Simulation summary

## amorphous phase of In-Ga-Zn-O with 10:1:1 cation stoichiometry, In atom (bonded to 5 O; 2.96 Å from the defect) at interstitial H (charge +1; as a hydroxyl; nearest metals Zn at 2.5 Å, In at 2.8 Å, In at 2.9 Å, In at 3.0 Å and In at 3.0 Å)
LAK on r²SCAN geometries results
remark: such values missed their lab check, which had only other elements; a learned potential made the glass; the structure isn't a minimum in HSE06; includes a lasting rearrangement of the glass
quadrupole coupling C_Q of ¹¹⁵In: -195 MHz

## reaction Rh(acac)(CO)2* → Rh(acac)(CO)* + CO* on Rh(211) precovered with 1.7 acac per nm², 1.78 nm² cell, acac: acetylacetonate
RPBE//rev-vdW-DF2 results
remark: it binds differently on the clean surface
energy of the transition state less that on the clean surface, both relative to the gas: 1.97 eV

## amorphous In-Zn oxide (In:Zn = 1:2), O atom (neighbours Zn at 1.99 Å (which has 4 O), Zn at 2.01 Å (4 O), Zn at 2.05 Å (4 O), In at 2.17 Å (5 O); 2.59 Å from the defect) at an O vacancy (charge +2; the missing O was bonded to 1 In and 3 Zn; nearest metals Zn at 1.9 Å, Zn at 2.3 Å, In at 2.3 Å, Zn at 2.6 Å and Zn at 2.9 Å)
r²SCAN ΔSCF results
remark: not checked against measurements; a learned potential made the glass; without the cell's charged background, about 0.2 eV higher per unit of positive charge
core-level O 1s binding-energy shift (relative to its element's mean in the defect-free film): 0.61 eV

## transition state 3 of HF2⁻/NH4⁺ attack on the Si-Ge bond of the SiGe model cluster SiH(GeH3)(OH)-GeH3 in water, 3 further explicit waters, etchant at 1 mol/L, its parts already together, associative path; at this point: 3 H transfers
B3LYP-D4/C-PCM results
Si-Ge distance (bond to the leaving group): 4.125 Å
magnitude of the imaginary frequency: 1112 cm-1

## β-Si3N4(0001) surface with 6.0 NH2/nm² and 6.0 NH/nm², reaction Al-N-H* + Ti(NMe2)4 → Al-N-Ti(NMe2)3* + HNMe2 (next cycle's ligand exchange; following N-H* + AlMe3 → N-AlMe2* + CH4 and then N-AlMe2* + NH3 → N-AlMe(NH2)* + CH4 and then N-AlMe(NH2)* + NH3 → N-Al(NH2)2* + CH4; the grafted Al is bonded to one N and two NH2 of the surface), cell area 1.50 nm²
r²SCAN+rVV10 results
length of the new Ti-N bond in the product: 1.91 Å

## otherwise clean silicon(111)-2×2 with adatoms, reaction F* + H* → HF(g) (recombinative desorption) at an adatom and the nearest rest atom (Ge-F and Ge-H), 1.54 nm² supercell
r²SCAN+rVV10 results
F-H distance at the transition state (a bond that the reaction forms): 1.19 Å
Ge-H distance at the transition state (a bond that the reaction breaks): 1.79 Å
Ge-F distance at the transition state (a bond that the reaction breaks): 2.08 Å
lower bound on the transition state's imaginary frequency: 785 cm-1

## aqueous [Hf(C2O4)2(OH)(H2O)2]⁻ ion, pentagonal bipyramidal, singlet, ligand bound by 4 carboxyl O; ligand, in any protonation state: oxalate
B3LYP-D4/C-PCM with no outer waters results
highest harmonic wavenumber: 3861 cm-1

## a-Si2N2O slab carrying 1.7 NH2, 3.4 OH and 3.4 NH per nm² of surface, etch step (*N)(*O)2SiF + HCl(g) → (*N)(*O)SiClF + *OH (HCl breaking the Si-O back bond), reacting Si with initial Si–F 1.59 Å, Si–O 1.62 and 1.62 Å and Si–N 1.70 Å, 1.62 Å bond cleaved, 1.18 nm² supercell
HSE06-D3(BJ)//r²SCAN+rVV10 results
remark: one patch of a glass that a learned potential made; one site of one small amorphous model; the surface is metastable, as it has a lower form
calculated gap of the thin slab with its surface states (before the step): 5.28 eV
highest occupied level of the slab (before the step, relative to vacuum): -6.67 eV
lowest unoccupied level of the slab (before the step, relative to vacuum): -1.39 eV
calculated gap of the thin slab with its surface states (at the transition state): 5.32 eV

## the gas-phase addition OsO4 + BCl3 → OsO3(BCl2O)Cl
ωB97X-D3(BJ) results
Hirshfeld charge on the Os in the first reactant: 0.97 e
B-Cl distance (reacting bond in the second reactant): 1.74 Å
B-Cl Mayer bond order (reacting bond in the second reactant): 1.33
Hirshfeld charge on the B in the second reactant: 0.16 e

## α-cristobalite SiO2 cut along the (101) plane and hydroxylated to 4.9 Q³ Si–OH groups per nm², etch step (*NH)2(*O)SiF + HF(g) + HF(g) → (*NH)2SiF2 + *OH + HF(g) (HF breaking the Si-O back bond, with a second HF as the proton's relay; NH in place of two of the site's O neighbours), cell area 1.63 nm²
HSE06-D3(BJ)//r²SCAN+rVV10 with a CCSD(T) cluster correction results
remark: r2SCAN+rVV10 missed its lab check on barriers; a higher saddle may lie on the way; the saddle covers only a later part of the step; the saddle covers only part of the step
reverse barrier (from the adsorbed products): 1.40 eV

## F-terminated m-HfO2(-111) (18.3 F nm⁻²), ligand transfer F* + SiFCl3 → Cl* + SiF2Cl2, which hands Cl to a top Hf atom (originally bonded to 5 F and 3 O), 1.31 nm² supercell
r²SCAN+rVV10 results
remark: other bonds change too; the product has a lower form; the starting site has a lower form; the surface is metastable, as it has a lower form
zero-point correction to the reaction energy (from the separated reactants to the separated products): 0.01 eV

## orthorhombic RhSi (Pnma), Cd in an interstitial position
optB86b-vdW on r²SCAN geometries results
remark: not checked against measurements; it pushes an atom of Rh off its site
solution energy (against bulk Cd): 3.93 eV

## wurtzite GaN (P6_3mc), Na in an interstitial position, in the q = +1 charge state
HSE06 (partly with r²SCAN force constants) + T-matrix results
remark: not checked against measurements; the defect's scattering is probably a little low; a charged defect's resonance can depend on the cell's size
lowest resonant phonon-scattering frequency (sharp or broad, from the scattering phase shifts): 7.9 THz

## bare diamond(100), with symmetric dimers (2×1), reacted acetylacetone (enol) (split into C5H7O2 (on C) and H (on C)), coverage 0.99 per nm²
r²SCAN on r²SCAN+rVV10 geometries results
remark: other products may be lower
shift of the vacuum level by the adsorbate (relative to the adsorbate-free surface): -0.76 eV

## Ga-Zn-O in the amorphous phase (Ga:Zn at. ratio 2:1), O atom (neighbours Ga at 1.79 Å (which has 4 O), Ga at 1.95 Å (4 O), Zn at 1.99 Å (4 O); 2.53 Å from the defect) at an O vacancy holding one H (charge -1; as H on metal; the missing O was bonded to 3 Ga; nearest metals Ga at 1.5 Å, Ga at 2.0 Å, Zn at 2.7 Å, Ga at 2.8 Å and Zn at 3.4 Å)
r2SCAN meta-GGA results
remark: such values missed their lab check; a learned potential made the glass; metals trap two of the electrons
quadrupole coupling C_Q of ¹⁷O: 5.97 MHz
field-gradient asymmetry η: 0.51

## hexagonal Si3Ti5 (P6_3/mcm), Br in an interstitial position, most favorable position, Br 6-fold coordinated by Ti, with respect to Br in gaseous Br2
r²SCAN+rVV10 on rescaled r²SCAN geometries results
remark: not checked against measurements
solution energy (without zero-point energy): -0.47 eV
solution energy (with zero-point energy from r2SCAN): -0.43 eV